Simulation summary

Task: estimate the DFT (PBE) result for the (010) Sb2SSeTe surface [P2_1/m, no. 11] (8.1 Å thick layer).
Answer: valence band maximum below the vacuum level 4.89 eV

Q: What does DFT-LDA give for the (110) zinc-blende cadmium oxide surface (7.2 Å thick layer)?
A: The valence band maximum below the vacuum level is 6.17 eV.